Simulation summary

| Compound | Symmetry | System | Theory | Surface energy per unit area [J m-2] |
|---|---|---|---|---|
| LiScGe | P-62m | (11-20) surface | r2SCAN | 1.39 |